DFT results

When the monoclinic TiAlNb2C4 (010) surface (C2/m, monoclinic) (4.6 Å film) is calculated with r²SCAN, the surface energy is 3.44 J/m2.